{"compound": "monoclinic Pb₂Bi₂U₂O₁₁", "space_group": "Pm", "method": "r²SCAN", "magnetic moment [μB/atom]": 0.0}
{"compound": "monoclinic NaAs₂F₇", "space_group": "C2", "method": "r²SCAN", "volume per atom [Å3/atom]": 16}
{"compound": "orthorhombic BaSn", "space_group": "Cmcm", "method": "r²SCAN", "E_form [eV atom⁻¹]": -0.8}
{"compound": "tetragonal AcNiGaGe₂", "space_group": "I4mm", "method": "r²SCAN", "volume per atom [Å3/atom]": 20}
{"compound": "orthorhombic Cs₂Ru₃Rh₃As₅", "space_group": "Imm2", "method": "r2SCAN+rVV10", "E_form [eV atom⁻¹]": -0.5}
{"compound": "orthorhombic Cs₂CdP₂O₇", "space_group": "Pnma", "method": "HSE", "E_form [eV atom⁻¹]": -2.2}
{"compound": "4H-SiC co-doped with Al (10^19.5 cm⁻³) and N (10^19 cm⁻³) and grown at 1600 °C with an anion share of 1", "method": "r2SCAN", "log₁₀ of the hole density in cm⁻³": 18.43, "acceptor transition level relative to the VBM [eV]": 0.160, "log₁₀(solubility/cm⁻³)": 20.10, "dopant supersaturation [eV]": -0.275}
{"compound": "triclinic Ba₂Ag₆S₅", "space_group": "P1̄", "method": "r²SCAN", "computed lowest direct bandgap [eV]": 1.19}
{"compound": "hexagonal ThNi₂H₂", "space_group": "P6/mmm", "method": "r2SCAN+rVV10", "theoretical density [g cm⁻³]": 10.44, "energy relative to competing phases [meV/atom]": 75, "atomisation energy per atom [eV atom⁻¹]": 4.58, "D(E_F) [per eV per atom]": 0.46}
{"compound": "ErLuCl6", "space_group": "C2", "method": "r2SCAN+rVV10", "E_form [eV atom⁻¹]": -2.6}
{"compound": "monoclinic PbInF₇", "space_group": "P2₁/c", "method": "r2SCAN+rVV10", "theoretical density [g cm⁻³]": 6.24, "energy relative to competing phases [meV/atom]": 19, "atomisation energy per atom [eV atom⁻¹]": 3.74}
{"compound": "monoclinic Cs₅GdO₄", "space_group": "Cm", "method": "r²SCAN", "volume per atom [Å3/atom]": 29}